crystal  theory  remark  result
AlSb/InAs0.8125Sb0.1875 on InAs0.8125Sb0.1875(001)  HSE06 + spin-orbit coupling  -  electron barrier from the first layer into the second -1.412 eV; hole barrier from the first layer into the second -0.015 eV; calculated first layer's gap 1.536 eV; calculated second layer's gap 0.109 eV
ZnSeTe (Te fraction 0.1875)/CdS grown on InP(001)  HSE06 + spin-orbit coupling  -  electron barrier from the first layer into the second -0.667 eV; hole barrier from the first layer into the second 0.890 eV; calculated first layer's gap 1.869 eV; calculated second layer's gap 2.092 eV
MgSSe (Se fraction 0.875)/InP grown on Ge0.875Sn0.125(110)  HSE06 + spin-orbit coupling  this method failed a lab check: barrier for electrons  electron barrier from the first layer into the second -0.628 eV
GaPSb (Sb fraction 0.3125)/In0.5Al0.375Ga0.125P grown on GaAs(001)  HSE06 + spin-orbit coupling  -  electron barrier from the first layer into the second -0.081 eV; hole barrier from the first layer into the second 0.825 eV; calculated first layer's gap 1.456 eV; calculated second layer's gap 2.200 eV
Ge/ZnS0.25Se0.75 on Ge(110)  HSE06 + spin-orbit coupling  this method failed a lab check: barrier for electrons  electron barrier from the first layer into the second 0.024 eV
In0.1875Al0.6875Ga0.125N/In0.0625Al0.1875Ga0.75N grown on GaN(10−10)  HSE06 + spin-orbit coupling  -  electron barrier from the first layer into the second -0.152 eV; calculated first layer's gap 3.734 eV; calculated second layer's gap 3.314 eV
InAsP (P fraction 0.125)/AlAsSb (Sb fraction 0.5625) grown on InP(001)  HSE06 + spin-orbit coupling  -  electron barrier from the first layer into the second 1.012 eV; hole barrier from the first layer into the second 0.020 eV; calculated first layer's gap 0.447 eV; calculated second layer's gap 1.480 eV
InAs/GaAsSb (Sb fraction 0.5) grown on InAs(001)  HSE06 + spin-orbit coupling  -  electron barrier from the first layer into the second 0.447 eV; hole barrier from the first layer into the second -0.448 eV; calculated first layer's gap 0.300 eV; calculated second layer's gap 0.299 eV
Ge/SiGe (Ge fraction 0.59375) grown on Si0.25Ge0.75(001)  HSE06 + spin-orbit coupling  -  electron barrier from the first layer into the second -0.201 eV; hole barrier from the first layer into the second 0.356 eV; calculated first layer's gap 0.704 eV; calculated second layer's gap 0.860 eV
Al0.75Ga0.25As0.375Sb0.625/GaAsSb (Sb fraction 0.25) grown on InP(001)  HSE06 + spin-orbit coupling  -  electron barrier from the first layer into the second -0.685 eV; hole barrier from the first layer into the second -0.124 eV; calculated first layer's gap 1.409 eV; calculated second layer's gap 0.600 eV
AgNbO3/PbTiO3 on AgNbO3(001)  a dielectric-dependent hybrid + spin-orbit coupling  this method failed a lab check: barrier for electrons  electron barrier from the first layer into the second 0.454 eV
Ca0.5Pb0.5HfO3/PbHf0.25Ti0.75O3 on KNbO3(001)  a dielectric-dependent hybrid + spin-orbit coupling  this method failed a lab check: barrier for electrons  electron barrier from the first layer into the second -1.906 eV